DFT results

HSE06, on the structure from r2SCAN predicts that LiLa2RuO6 (lithium lanthanum ruthenium oxide) (No. 14) has an electronic permittivity of 5.05. hybrid DFT (HSE06) predicts that Na6CaBr8 (sodium calcium bromide) (No. 225) has a net moment of 0.00 μB per atom. Meep, on r2SCAN+rVV10 predicts that intermetallic Mg3Pd4Bi (No. 166) has a contrast of the mask's dense lines of 95.7 % and a mask's difference in best focus between two pitches of 9.5 nm. r2SCAN with spin-orbit coupling, by independent particles and with the shift to HSE06's gap predicts that ordered In0.5Al0.5S (No. 156) (gap: HSE06, wavelength: 589, thickness: 500) has a spread of the onset of absorption between polarisations with spin-orbit coupling of 0.46 eV, a limiting solar efficiency of a film 500 nm thick with spin-orbit coupling of 22.0 % and an electronic permittivity by independent particles with spin-orbit coupling of 6.87.